Simulation summary

formula & symmetry & system & theory & remark & result \\
\hline
CH2CHNH2 surface species on a Ni2Al3(10-11) slab with aluminum termination & - & - & rev-vdW-DF2 & this method missed its lab check on binding energies & harmonic free energy of adsorption at 10 Pa and 200 °C -0.88 eV; harmonic free energy of adsorption at 10 Pa and 300 °C -0.60 eV; harmonic free energy of adsorption at 10 Pa and 400 °C -0.31 eV \\
WN & Pm-3m & dissolved Ga, rich limits set by the pure elements or spontaneous vacancies, ignoring other compounds & PBEsol on r2SCAN geometries & not checked against measurements & Q_int (equilibrium, W-rich, from the most stable site) 5.49 eV; Q_int (equilibrium, N-rich, from the most stable site) 5.49 eV \\
Nb2O5 (amorphous) & - & reaction Nb-O + HBr → Nb-Br + H-O of one molecule with one Nb-O bond, at one 1.94 Å bond picked as typical, with the attacked Nb bonded to 7 O, and the leaving O to 2 Nb at an angle of 166° to the bond & transition-state theory on r2SCAN+rVV10 & not checked against measurements; a learned potential made the glass; the search is unsure in glasses with a metal; the attacked bond doesn't fully break; no tunnelling or back reaction & decadic logarithm of the rate coefficient in s⁻¹ for a molecule in the site neighbouring the bond at 400 °C 11.8; log10 per-bond rate (s⁻¹, equilibrated with 1 bar of gas, 400 °C) -3.2; decadic logarithm of the rate coefficient in s⁻¹ for a molecule in the site neighbouring the bond at 900 °C 12.4; log10 per-bond rate (s⁻¹, equilibrated with 1 bar of gas, 900 °C) 0.5 \\
the transition state of the gas-phase protolysis AlH(CH3)2 + CH3CH2OH → Al(CH3CH2O)(CH3)2 + H2 & - & singlet path & ωB97X-D3(BJ) & - & r_Al–H (breaking bond) 1.80 Å; order of the breaking aluminum-hydrogen bond from Mayer analysis 0.51; r_H–O (breaking bond) 1.23 Å; order of the breaking hydrogen-oxygen bond from Mayer analysis 0.38; incipient Al–O bond distance 1.87 Å; MBO(Al···O) for the bond being formed 0.65 \\
RuTi & Pm-3m & N migration by the interstitial mechanism, under 1 bar each of NH3 and H2, as if the solution stayed dilute and no compound formed & PBEsol + harmonic transition-state theory on rescaled r2SCAN geometries and vibrations & not checked against measurements; beyond the dilute limit, so only a formal value & log₁₀[Φ/(atoms m⁻¹ s⁻¹)] at 800 °C 12.6 \\
BAs & F-43m & in compression along [100], other stresses relaxed & r²SCAN & - & shortest interatomic distance d(B–As) at the highest stress for pairs that were neighbours before straining 2.06 Å; longest B-As distance at maximum stress among pairs that are neighbours in the undeformed lattice 2.06 Å \\
hexagonal ZrB2 & P6/mmm, no. 191 & substitutional Cd impurity at the Zr site (CdZr), rich limits set by the pure elements or spontaneous vacancies, ignoring other compounds & RPBE on r2SCAN geometries & not checked against measurements; may not be converged with the cell's size & dissolution energy of Cd from bulk Cd (Zr-rich) 5.52 eV; dissolution energy of Cd from bulk Cd (B-rich) 2.53 eV \\
β-Si3N4(0001) terminated with 6.0 NH2/nm² and 6.0 NH/nm² & - & etch step (*N)2(*NH)Si(NH2) + HF(g) + MeOH(g) → (*N)2(*NH)SiF + CH3OH(g) + NH3(g) (HF replacing NH2, with MeOH as the proton's relay), 1.50 nm² cell & r2SCAN+rVV10 & other bonds change too & zero-point correction to the activation barrier from the adsorbed state 0.07 eV \\
hydroxylated α-Al2O3(0001) surface with 15.3 bridging OH groups per nm² & - & O atom (in C4H13AlNO; bonded to H and Al; accepting an H bond from O) of the adsorbed product of the step O-AlH2(NEtMe2)* + H2O → O-AlH(OH)(NEtMe2)* + H2 (earlier: AlH3(NEtMe2) binds at O-H and loses H as H2), coverage 0.73 per nm² & r2SCAN ΔSCF on r2SCAN+rVV10 geometries & not checked against measurements; the product may have lower forms & EB(O 1s) − EB(O 1s of O bonded to 2 H in gas-phase H2O) -5.04 eV; initial-state part of BE(O 1s) − BE(1s of O bonded to 2 H in H2O gas) -2.49 eV; final-state relaxation contribution to the O 1s chemical shift from oxygen bonded to 2 hydrogen atoms in the free H2O molecule -2.55 eV \\
non-crystalline In–Ga–Zn oxide with [In]:[Ga]:[Zn] = 2:1:3 & - & O atom (neighbours Zn at 2.04 Å (which has 4 O), Ga at 2.06 Å (5 O), In at 2.08 Å (6 O), Zn at 2.13 Å (5 O)), defect-free, quenched sample 6, 1 eV broadening, energy scale calibrated to ZnO's measured peak & LAK with a full core hole on r2SCAN geometries & such values missed their lab check; a learned potential made the glass & O K-edge XANES onset energy at σ = 0.25 Mb 531.71 eV; intensity-weighted mean energy of the O K-edge absorption (528–548 eV) 538.24 eV; O K-edge NEXAFS peak position (1st of 2) 536.0 eV; energy of the 2nd of 2 peaks in the O K-edge XANES 539.6 eV \\
cuprite Cu2O & - & substitutional Cl impurity at the O site (ClO), net spin 0 μB at charge +1 and 1 μB at charge 0 & HISS & it has rearranged away from the named sites; one charge is never the lowest (negative U); such values missed their lab check & Franck–Condon relaxation energy in charge state +1 after a vertical transition from charge state 0 1.44 eV \\
amorphous Ga-Zn-O with Ga:Zn = 1:2 & - & Zn atom (bonded to 4 O; 2.60 Å from the defect) at interstitial H (charge -1; as a hydroxyl; nearest metals Zn at 2.2 Å, Zn at 2.4 Å, Zn at 2.5 Å, Zn at 2.6 Å and Zn at 2.7 Å) & r²SCAN & such values missed their lab check; a learned potential made the glass; metals trap two of the electrons, and in HSE06 such forms are almost never as stable as charge +1; includes a lasting rearrangement of the glass & C_Q(⁶⁷Zn) 35.8 MHz; EFG tensor asymmetry 0.29 \\